DFT results

lead strontium sulfide Pb<sub>2</sub>SrS<sub>3</sub> in P-3m1 by GLLB-SC → calculated band gap 2.3 eV
indium bismuth antimonide In<sub>4</sub>BiSb<sub>3</sub> in I4mm, under 1.5 GPa pressure by r2SCAN+D4 → calculated band gap 0.0 eV
ZnAl<sub>2</sub>GeN<sub>4</sub> in I-42m by WC → calculated band gap 2.8 eV
V-Au compound VAu in P4/nmm, under 16 GPa pressure by r2SCAN+SOC → calculated band gap 0.0 eV
In4P2AsSb in I-42m by revM11 → calculated band gap 4.4 eV
ZnGa<sub>4</sub>P<sub>4</sub>S in R3m by HSE12 → calculated band gap 2.5 eV
rubidium sodium gallium silicide RbNaGa<sub>2</sub>Si<sub>2</sub> in P4mm, keeping the RbNaAl<sub>2</sub>Si<sub>2</sub> lattice by HSE06 → calculated band gap 0.0 eV
rubidium yttrium gallium bromide Rb<sub>2</sub>YGaBr<sub>6</sub> in R-3 by revTPSS → calculated band gap 3.4 eV